DFT results

Al3C4FeLa4N4 in I-42m, no. 121 by DFT (PBEsol) => volume per atom 12.9 Å³/atom
CoPdPtV in I-4m2, no. 119 by DFT (PBEsol) (remark: doubtful) => C12 228.3 GPa, C13 180.1 GPa, C33 346.2 GPa, C44 144.4 GPa, maximum spin magnetic moment on a single atom 1.077 Bohr magnetons, Poisson's ratio (Voigt–Reuss–Hill average) 0.325
Ga3Ge2La3Mn in P-62m, no. 189 by WC (remark: not the ground state) => net spin moment 0.30 μ_B/atom
Ni2ScZn10 in P-1, no. 2, Co-for-Ni substitution, 1 out of 4 by HSE06 hybrid DFT => electronic DOS in a window of about ±0.4 eV centered on the Fermi energy 0.327 states/eV per atom
(100) CoCu8 surface in I4/mmm, no. 139, d_slab = 11.3 Å by DFT (PBEsol) => calculated Eg 0.00 eV
Mg2La3In4 in C2/m, (001) surface, 17.2 Å film by HSE06 hybrid DFT => calculated Eg 0.00 eV
Mo2C in Pnnm, (001) surface, 10.5 Å film by r2SCAN meta-GGA => average nearest-neighbour interatomic distance 2.073 Å, separation of the film's two opposite outermost atomic planes 9.127 Å, closest atom–atom distance 2.006 Å
FeInPd6 in P4/mmm, no. 123, Ni-for-Fe substitution, 1 out of 4 by r2SCAN+rVV10 (remark: doubtful: it includes the strain energy of another functional's geometry) => substitution energy E_sub 0.87 eV
AlAs4Ga2In in I-4, no. 82, neutral Ga vacancy defect (site 1 of 2), 32-atom supercell by DFT (PBEsol) => calculated widest gap in the density of states around EF 0.469 eV, calculated gap between the highest occupied and lowest unoccupied levels 0.000 eV
CuGaPd, (100)-cut slab, ~8 Å thick by r2SCAN meta-GGA => electronic DOS in a window of about ±0.2 eV centered on the Fermi energy 0.465 states/eV per atom
ZrSnS4 in Pmc21 by DFT-LDA (remark: doubtful: it includes the strain energy of another functional's geometry) => E_f -1.01 eV per atom
(110) Ga2RhSc3 surface in P4/mmm, no. 123, d_slab = 9.3 Å by vdW-DF3-opt1 => work function φ 4.04 eV
Rh2CuSi in P4/mmm, neutral Si-on-Cu antisite, 32-atom cell by r2SCAN meta-GGA => mean outward displacement of first-shell atoms from the defect site -0.021 Å, maximum host-atom displacement Δr_max 0.139 Å
AlIn2O6Sc in C2/m, no. 12, Mn-for-Sc substitution, 1 out of 4 by DFT (PBEsol) => total spin magnetic moment of the cell 4 Bohr magnetons, maximum spin magnetic moment on a single atom 3.317 Bohr magnetons
monoclinic barium bismuthate in C2/m, no. 12, W-for-Bi substitution (site 2 of 2), 1 out of 6 by HSE06 hybrid DFT (remark: doubtful: it includes the strain energy of another functional's geometry) => substitution energy E_sub -5.26 eV
Fe8Sn in I4/mmm, (001) surface, 7.1 Å film by r2SCAN meta-GGA => specific surface energy 2.02 J/m2
Pd2Ti in I4/mmm, no. 139, Cd-for-Pd substitution, 1 out of 18 by r2SCAN meta-GGA => electronic DOS in a window of about ±0.4 eV centered on the Fermi energy 0.552 states/eV per atom
Ag2InMg2, (100)-cut slab, thickness ≈ 8 Å, indices referred to the ordered cell, Au substituted for the outermost Ag by DFT (PBEsol) => electronic DOS in a window of about ±0.2 eV centered on the Fermi energy 0.388 states/eV per atom
RhCu2Al3 in P4/mmm, Si substituting for Al (next to 6 Al, 4 Cu and 4 Rh), 1 in 12 by r2SCAN-L (remark: doubtful: it includes the strain energy of another functional's geometry) => substitution energy E_sub 1.23 eV
Cs2MnBr6 in Fm-3m, (111) surface, 12.2 Å film by PBEsol+U (remark: doubtful: it includes the strain energy of another functional's geometry) => specific surface energy 0.07 J/m2
(100) As2CuLu surface in P4/nmm, no. 129, d_slab = 7.6 Å by mBEEF => electronic DOS in a window of about ±0.2 eV centered on the Fermi energy 0.138 states/eV per atom
AgAl3Ni2 in P3m1, no. 156 by DFT-LDA => electronic DOS in a window of about ±0.4 eV centered on the Fermi energy 0.499 states/eV per atom
Ti2WSi2 in P4/mbm, (100) surface, 9.7 Å film by DFT (PBEsol) => specific surface energy 2.84 J/m2
PtRu5 in P-62m, no. 189 by r2SCAN+SOC => electronic DOS in a window of about ±0.4 eV centered on the Fermi energy 0.902 states/eV per atom
BaN2Ti in P4/nmm, no. 129, neutral N vacancy defect (4-fold site), 32-atom supercell by optB88-vdW => calculated gap between the highest occupied and lowest unoccupied levels 0.000 eV
(100) BaCuMg surface in P4/nmm, no. 129, d_slab = 4.3 Å by DFT (PBEsol) => work function φ 2.53 eV
chalcopyrite ZGP, Nb-for-Ge substitution, 1 out of 8 by r2SCAN+rVV10 => total spin magnetic moment of the cell 1 Bohr magnetons, maximum spin magnetic moment on a single atom 0.562 Bohr magnetons
Cd2MgSe3 in P-3m1, no. 164 by HSE06 hybrid DFT => volume per atom 22.2 Å³/atom
(010) Fe2Hf3Si4 surface in C2/m, no. 12, d_slab = 5.8 Å by HSEsol => electronic DOS in a window of about ±0.2 eV centered on the Fermi energy 0.281 states/eV per atom, near-EF spin polarization -4.63 %, maximum spin magnetic moment on a single atom 2.982 Bohr magnetons
CoPdScZn in F-43m, no. 216 by r2SCAN+rVV10 => electronic DOS in a window of about ±0.4 eV centered on the Fermi energy 0.452 states/eV per atom
La2Rh3AuGa4 in P-4m2, neutral Rh vacancy (4-fold site), 30-atom cell by r2SCAN meta-GGA => electronic DOS in a window of about ±0.4 eV centered on the Fermi energy 0.653 states/eV per atom
Al5Cu7Ti in C2, no. 5, neutral Cu vacancy defect (site 3 of 3), 26-atom supercell by r2SCAN meta-GGA => electronic DOS in a window of about ±0.4 eV centered on the Fermi energy 0.371 states/eV per atom